Computed values

When the band of the antisymmetric deformation of CH3 bonded to N (4 modes per cell) at the reacting site after the step O-H* + SiMe2(NMe2)2 → O-SiMe2(NMe2)* + HNMe2 on Q³ α-cristobalite SiO2(101) surface (4.9 SiOH nm⁻²) (1.6 nm² cell) is calculated with PBEsol (remark: not checked against measurements; the product may have lower forms), the infrared intensity (per cell, field normal to the surface) is 14 km/mol.
When the band of the antisymmetric Si-Cl stretch of Cl bonded to Si (one mode per cell) at the reacting site after the step SiH2Cl2(g) → SiHCl2* + H* (at the two atoms of one dimer (bare Si and bare Si)) on clean Si0.5Ge0.5(001)-2×1 (2.5 nm² cell) is calculated with PBEsol (remark: not checked against measurements; the product may have lower forms), the infrared intensity (per cell, field normal to the surface) is 2.8 km/mol.
When the band of the Si-B stretch of BH2 bonded to Si (mixed with the motion of the slab's own bonds; one mode per cell) at the reacting site after the step BH3(g) → BH2* + H* (at an adatom and the nearest rest atom (bare Si and bare Si)) on clean Si(111)-2×2 with adatoms (1.5 nm² cell) is calculated with PBEsol (remark: not checked against measurements; the product may have lower forms; rough, from few k-points), the infrared intensity (per cell, summed over both in-plane directions) is 8.8 km/mol.
When the band of the bend of OH bonded to Hf (mixed with the bend of OH bonded to two Al; one mode per cell) at the reacting site after the step O-HfCl3* + H2O → O-HfCl2(OH)* + HCl (earlier: HfCl4 binds at O-H and loses Cl as HCl) on hydroxylated (0001) surface of α-Al2O3 at a bridging OH coverage of 15.3 nm⁻² (1.4 nm² cell) is calculated with PBEsol (remark: not checked against measurements; the product may have lower forms; less sure, as it couples to atoms that were held; rough, from few k-points), the infrared intensity (per cell, summed over both in-plane directions) is 3.4 km/mol.
When the band of the Ga-H stretch of GaH bonded to three N (one mode per cell) at the reacting site before the step H* + H* → H2(g) (at two bonded surface atoms (Ga-H and N-H)) on otherwise clean GaN(10-10) (1.3 nm² cell) is calculated with PBEsol (remark: not checked against measurements), the infrared intensity (per cell, field normal to the surface) is 45 km/mol.
We ran PBEsol on the band of the umbrella of CH3 bonded to N (mixed with the antisymmetric deformation of CH3 bonded to Si; 2 modes per cell) at the reacting site after the step N-H* + SiMe2(NMe2)2 → N-SiMe2(NMe2)* + HNMe2 on β-Si3N4(0001) (NH2: 6.0 nm⁻², NH: 6.0 nm⁻²) (1.5 nm² cell) (remark: not checked against measurements; the product may have lower forms) and found that its infrared intensity (per cell, field normal to the surface) is 2.3 km/mol.
When the band of the rock of NH2 bonded to Al (mixed with the torsion of NH2 bonded to Al; the 2nd highest in wavenumber of 3 such; 2 modes per cell) on AlN(0001) with Al on-top site coverages θ(NH2) = 0.75 and θ(NH3) = 0.25 (1.0 nm² cell) is calculated with r2SCAN+rVV10 (remark: not checked against measurements; the slab has an unscreened polarization field), the infrared intensity (per cell, field normal to the surface) is 0.0 km/mol.
When the band of the antisymmetric deformation of CH3 bonded to C (2 modes per cell) at the reacting site after the step OH* + EtSH → SEt* + H2O on hydroxylated monoclinic HfO2(-111), with 2.3 terminal OH and 2.3 bridging OH per nm² (1.3 nm² cell) is calculated with r2SCAN+rVV10 (remark: not checked against measurements; the product may have lower forms), the infrared intensity (per cell, field normal to the surface) is 5.8 km/mol.